Calculated properties

monoclinic Sn4TeS3 [Pm]
functional: HSE06
calculated minimum direct band gap: 1.11 eV

hexagonal GaHf3N2(0001) surface [P6_3/mmc]
functional: RPBE
RPBE molecular adsorption energy of N2: -2.60 eV

orthorhombic TiTaN(310) surface [Cmmm]
functional: r2SCAN
γ_surf: 2.5 J/m²

tetragonal CoAl5 [I4/mcm]
functional: PBEsol
magnetic moment per atom: 0.0 Bohr magnetons per atom

monoclinic Ag2Ga2Se3S [C2]
functional: r2SCAN
lowest formation energy of an AB + BA antisite defect pair: 1.47 eV

orthorhombic La3Pt4Zn7(123) surface [Immm]
functional: r2SCAN
γ_surf: 1.0 J/m²

orthorhombic Mn3Fe [Pmmm]
functional: r2SCAN
largest atomic magnetic moment: 3.63 Bohr magnetons
volume magnetization μ0M: 1.22 T
Fermi-level spin polarization magnitude: 34 %

orthorhombic HfPtZn(210) surface [Pnma]
functional: r2SCAN
γ_surf: 1.6 J/m²

Mg3In2Ge3 [Pnma], (201) surface
functional: PBEsol
γ_surf: 0.6 J/m²

tetragonal LiAl3As2Te2 [P-4m2]
functional: r2SCAN
crystallographic density Dx: 3.92 g/cm^3
energy relative to competing phases: 25 meV/atom
cohesive energy Ec: 3.55 eV atom⁻¹

trigonal Ag18Bi5WSe18 [P3]
functional: r2SCAN+rVV10
calculated VBM–CBM gap: 0.7 eV

monoclinic Cs3Te2S [C2/m]
functional: r2SCAN+rVV10
bulk modulus K: 8 GPa